1. SrCaTi2O6 in I-42m, Pb substituting for Sr, 1 in 4: DFT (r2SCAN) a-axis length 5.448 Å, unit-cell edge length c 7.850 Å, average nearest-neighbor distance at the 12-coordinate dopant site 2.772 Å, ΔV/V (per-atom volumes) 0.321 %
2. HfMoN2 in P-6m2, (11-20) surface, 7.3 Å film: revPBE mean density of states in a window of roughly ±0.2 eV centred on E_F 0.550 states/eV per atom
3. ZnSiP2 in P3m1, (11-20) surface, 5.6 Å film: DFT (PBE) (remark: doubtful) mean density of states in a window of roughly ±0.2 eV centred on E_F 0.297 states/eV per atom
4. lead zirconate titanate 50/50 in Pmm2, neutral O vacancy defect (next to 1 Zr), 30-atom supercell: DFT (PBEsol) maximum change in position of a host atom 0.657 Å
5. ordered Zr0.5Ti0.5Sn in Pmn2_1, (1 0 0) facet, 6.3 Å slab: DFT (r2SCAN) mean density of states in a window of roughly ±0.2 eV centred on E_F 0.572 states/eV per atom
6. PbCdSe2 in Pmn2_1, (1 0 0) facet, 4.0 Å slab: DFT (r2SCAN) ionisation energy 5.33 eV
7. half-Heusler LuPtBi, (1 1 0) facet, 11.5 Å slab: DFT-LDA average nearest-neighbor distance ⟨d_NN⟩ 2.760 Å, geometric slab thickness excluding atomic radii 9.669 Å, min. internuclear distance 2.635 Å
8. hcp elemental ruthenium, substitutional Pt impurity, 1 in every 36 substituted: SevenNet-0 (machine-learned potential) ΔE_sub 0.05 eV
9. In4AlSb5 in R3m: DFT (PBEsol) lowest optical phonon frequency at Γ (imaginary shown as negative) 24.52 cm^-1
10. Nb, (001) film, about 12 Å thick, with Mo for the outermost Nb: r2SCAN+rVV10 (remark: doubtful) electron work function 3.77 eV
11. CaZn2Sb2 in P-3m1, (11-20) facet, 4.4 Å slab: DFT (PBE) (remark: doubtful: it includes the strain energy of another functional's geometry) surface formation energy 0.36 J m-2
12. MgPb in Pmma, (1 0 0) facet, 13.3 Å slab: DFT (PBE) (remark: doubtful: the k-mesh, or the interpolation on it, may be too coarse) mean density of states in a window of roughly ±0.2 eV centred on E_F 0.413 states/eV per atom
13. Cs4ZnHgCl8 in Pm: DFT (PBEsol) calculated density 3.780 g/cm^3, average nearest-neighbor distance ⟨d_NN⟩ 2.671 Å, a-axis length 7.071 Å, unit-cell parameter b 7.298 Å, unit-cell edge length c 9.809 Å, β (conventional cell) 110.2 degrees
14. Ba4Nb2O9 in P6_3/m, La atom occupying a Ba lattice site (site 3 of 3), 1 in every 8 substituted: MACE-MPA-0 (machine-learned potential) ΔE_sub -1.73 eV
15. In3P2As in P3m1: DFT-LDA a-axis length 4.166 Å, unit-cell edge length c 10.21 Å
16. Pt2Ni6GeSi3 in Pm, neutral Ni vacancy defect (site 1 of 6), 24-atom supercell: DFT (r2SCAN) (remark: doubtful: the average over energy may be far from the value at the Fermi level itself, and can even change the other way) mean density of states in a window of roughly ±0.4 eV centred on E_F 0.362 states/eV per atom
17. ordered PtGe0.5Si0.5 in Pmma: DFT (PBEsol) enthalpy of formation -0.53 eV atom⁻¹
18. layered lithium cobalt dioxide in R-3m, (11-20) facet, 4.3 Å slab: DFT (PBE) electron work function 4.41 eV [measured: LiCoO2 (R-3m): work function 4.36 eV (p-type)]
19. Ni3In2Sb2 in C2/m, (0 0 1) facet, 15.4 Å slab: DFT (PBE) average nearest-neighbor distance ⟨d_NN⟩ 2.589 Å, geometric slab thickness excluding atomic radii 13.57 Å, min. internuclear distance 2.505 Å
20. BTaO4 in I41/amd, (110) surface, 13.2 Å film: DFT (r2SCAN) surface formation energy 1.80 J m-2
21. CeO2 in I41/amd, (100) surface, 8.5 Å film: DFT-LDA average nearest-neighbor distance ⟨d_NN⟩ 2.127 Å, geometric slab thickness excluding atomic radii 6.510 Å, min. internuclear distance 2.028 Å
22. SrPd2Ge2 in I4/mmm, neutral Pd-on-Ge antisite defect, 25-atom supercell: DFT (PBE) mean radial shift ⟨Δr⟩ of the defect's first neighbours (negative if inward) 0.126 Å, maximum change in position of a host atom 0.150 Å
23. corundum-type diindium trioxide in R-3c, (0001) facet, 4.9 Å slab: DFT (PBE) average nearest-neighbor distance ⟨d_NN⟩ 2.053 Å, geometric slab thickness excluding atomic radii 3.183 Å, min. internuclear distance 2.020 Å
24. MoGe2 in Pnma, (100) surface, 9.5 Å film: DFT (r2SCAN) electron work function 4.87 eV